Computed values

formula; space group; theory; result
Na8La10N2S17; Cm; r2SCAN meta-GGA; "density 3.86 g cm⁻³; energy relative to the most stable decomposition products 5 meV/atom; energy of cohesion 4.99 eV per atom"
Mo24Se31; R3; r2SCAN meta-GGA; "density 6.33 g cm⁻³; energy relative to the most stable decomposition products 66 meV/atom; energy of cohesion 4.45 eV per atom; D(EF) 0.53 per eV per atom"
Cu3HfTa3O12; R3; r2SCAN meta-GGA; "density 8.34 g cm⁻³; energy relative to the most stable decomposition products 92 meV/atom; energy of cohesion 6.42 eV per atom"
Zn2BPN4; I-4; r2SCAN meta-GGA; "density 5.30 g cm⁻³; energy relative to the most stable decomposition products 91 meV/atom; energy of cohesion 4.62 eV per atom"